First-principles data

Sn-doped polar orthorhombic HfO2 (Pca2₁) with Sn on 3.12% of cation sites, σ = 0, Hf31SnO64 SQS (one configuration), homogeneous P reversal through P4_2/nmc; r²SCAN+rVV10; mean travel of the anions relative to the cations: 0.568 Å; effective charge of an anion over its travel: -1.94 e
Ce-doped o-ZrO2 (Pca2₁) at 12.5% of the cation sites, with the dopants layered in successive adjacent cation planes perpendicular to b, stress-free Zr28Ce4O64 supercell, uniform ferroelectric switching through the tetragonal phase; r²SCAN+rVV10; mean travel of the anions relative to the cations: 0.513 Å; effective charge of an anion over its travel: -1.96 e
HfO2 in the polar orthorhombic Pca2_1 structure with La replacing 12.5% and Ce replacing 6.25% of the cations, charge-balanced by vacancies on 3.12% of the O sites, zero stress, single Hf26La4Ce2O62 SQS cell, homogeneous polarization switching with polar and spacer layers interchanged; r²SCAN+rVV10 (remark: the polar phase is strongly distorted); mean travel of the anions relative to the cations: 0.345 Å; effective charge of an anion over its travel: -1.98 e
polar orthorhombic (Pca21) HfO2 with La on 12.5% of the cation sites and W on 6.25% of the cation sites, zero stress, single Hf26La4W2O64 SQS, homogeneous polarization switching via Pbcm, O ions crossing the cation planes; r²SCAN+rVV10; mean travel of the anions relative to the cations: 0.789 Å; effective charge of an anion over its travel: -2.04 e
Pca2_1 ZrO2:Sn with 3.12% Sn on the cation sublattice and 1.56% uncompensated O vacancies on the O sublattice, zero stress, single Zr31SnO63 SQS, homogeneous polarization switching via Pbcm, O ions crossing the cation planes; r²SCAN+rVV10; mean travel of the anions relative to the cations: 0.691 Å; effective charge of an anion over its travel: -2.06 e
polar orthorhombic (Pca21) Hf0.5Zr0.5O2 with Si on 6.25% of the cation sites, (111) film at -1% biaxial strain, one quasi-random Hf15Zr15Si2O64 cell, uniform polarization reversal with the polar and spacer layers swapping roles; r²SCAN+rVV10; mean travel of the anions relative to the cations: 0.445 Å; effective charge of an anion over its travel: -1.94 e
polar orthorhombic (Pca21) ZrO2 with Sc on 6.25% of the cation sites and compensating vacancies on 1.56% of the O sites, (111) film at +1% biaxial strain, one quasi-random Zr30Sc2O63 cell, uniform polarization reversal through the tetragonal structure; r²SCAN+rVV10; mean travel of the anions relative to the cations: 0.520 Å; effective charge of an anion over its travel: -1.97 e
polar orthorhombic (Pca21) Hf0.5Zr0.5O2 with Ti on 6.25% of the cation sites, (111) film at +3% biaxial strain, one quasi-random Hf15Zr15Ti2O64 cell, uniform polarization reversal with oxygen crossing the cation planes, through Pbcm; r²SCAN+rVV10; mean travel of the anions relative to the cations: 0.836 Å; effective charge of an anion over its travel: -2.04 e